## triclinic BiTaO₄ in P1̄
HSE06, of the electrons alone, at long wavelengths results
optical anisotropy Δn: 0.104
refractive index: 2.260

## triclinic Na₃BiSb₂Se₆ in P1̄
r2SCAN, of the electrons alone, at long wavelengths results
optical anisotropy Δn: 0.812
refractive index: 2.966